Computed values

CoFe6 (C2/m) | DFT (r2SCAN) | mean Bader basin volume (Fe): 11.5 Å³ | mean Bader basin volume (Co): 11.9 Å³
Ga3Ni2Sc2 (C2/m) | DFT (r2SCAN) | elastic constant (C11): 164 GPa | elastic constant (C12): 81.9 GPa | elastic constant (C13): 82.6 GPa | elastic constant (C22): 200 GPa | elastic constant (C23): 102 GPa | elastic constant (C33): 182 GPa